We ran HSE06 + spin-orbit coupling on CuAu-ordered InCuS2 and found that its ni at 600 K is 5e+14 cm⁻³ and its ni at 900 K is 3.9e+16 cm⁻³.

We ran HSE06 + spin-orbit coupling on SnZnCu2Te3Se (Cm, no. 8) and found that its ni at 300 K is 2.2e+16 cm⁻³, its ni at 600 K is 1e+18 cm⁻³ and its ni at 900 K is 5.2e+18 cm⁻³.

When CdYb2Sb2 (Cmc21, no. 36) is calculated with r2SCAN + spin-orbit coupling (remark: The undoped crystal's own electrons and holes change the coefficient by 10 μV/K or more up to 10²¹ per cm³ at 300 K, up to 10²¹ at 600 K and up to 10²¹ at 900 K, and the second set's often at heavier doping and lower temperature too. Those values, of which some even have their sign reversed, hang on the overlap, and on giving electrons and holes the same relaxation time. r2SCAN can close a real gap. HSE06 gives these bands no gap; The holes are so heavy that they may hop rather than move in bands, which the calculation assumes), the ni at 300 K is 4.7e+20 cm⁻³, the ni at 600 K is 9.8e+20 cm⁻³ and the ni at 900 K is 1.7e+21 cm⁻³.

We ran r2SCAN + spin-orbit coupling on YCuMgTe3 (P21/m) (remark: The undoped crystal's own electrons and holes change the coefficient by 10 μV/K or more up to 10¹⁸ per cm³ at 600 K and up to 10¹⁹ at 900 K, and the second set's often at heavier doping and lower temperature too. Those values hang on the gap, and on giving electrons and holes the same relaxation time. r2SCAN usually makes a gap too narrow. HSE06 gives these bands a gap of 0.88 eV) and found that its ni at 300 K is 4.3e+14 cm⁻³, its ni at 600 K is 2.1e+17 cm⁻³ and its ni at 900 K is 2.4e+18 cm⁻³.

When In2Ag2SiSe6 (Cc, no. 9) is calculated with HSE06 + spin-orbit coupling, the ni at 900 K is 6.7e+15 cm⁻³.

When InTeSe3 (P21/m, no. 11) is calculated with HSE06 + spin-orbit coupling, the ni at 300 K is 2.3e+20 cm⁻³, the ni at 600 K is 2.5e+20 cm⁻³ and the ni at 900 K is 2.9e+20 cm⁻³.

We ran HSE06 + spin-orbit coupling on orthorhombic antiperovskite Ba3GeO and found that its ni at 300 K is 2.1e+14 cm⁻³, its ni at 600 K is 1.9e+17 cm⁻³ and its ni at 900 K is 2.8e+18 cm⁻³.

We ran HSE06 + spin-orbit coupling on 3R-MoSeS (R3m, no. 160) and found that its ni at 900 K is 4e+16 cm⁻³.

We ran HSE06 + spin-orbit coupling on NbO2 (P21/c, no. 14) and found that its ni at 600 K is 2.8e+15 cm⁻³ and its ni at 900 K is 2.7e+17 cm⁻³.

We ran HSE06 + spin-orbit coupling on half-Heusler CoTiSb and found that its ni at 900 K is 9.5e+16 cm⁻³.

When GdFeO3-type RhBiO3 is calculated with HSE06 + spin-orbit coupling, the ni at 900 K is 1.9e+16 cm⁻³.

We ran HSE06 + spin-orbit coupling on SnSe5 (C2/m, no. 12) and found that its ni at 600 K is 3.8e+16 cm⁻³ and its ni at 900 K is 9.7e+17 cm⁻³.

We ran r2SCAN + spin-orbit coupling on ScSbTe3 (Pnma, no. 62) (remark: The undoped crystal's own electrons and holes change the coefficient by 10 μV/K or more up to 10¹⁸ per cm³ at 600 K and up to 10¹⁹ at 900 K, and the second set's often at heavier doping and lower temperature too. Those values hang on the gap, and on giving electrons and holes the same relaxation time. r2SCAN usually makes a gap too narrow. HSE06 gives these bands a gap of 0.95 eV) and found that its ni at 600 K is 1.1e+17 cm⁻³ and its ni at 900 K is 2.3e+18 cm⁻³.

When IrSbS4 (C2/m, no. 12) is calculated with HSE06 + spin-orbit coupling, the ni at 900 K is 6.1e+15 cm⁻³.

When Zn4TeSe3 (P-43m) is calculated with r2SCAN + spin-orbit coupling, the ni at 900 K is 2.9e+15 cm⁻³.

We ran HSE06 + spin-orbit coupling on InAgTeSe (Cc, no. 9) and found that its ni at 600 K is 3.4e+15 cm⁻³ and its ni at 900 K is 1e+17 cm⁻³.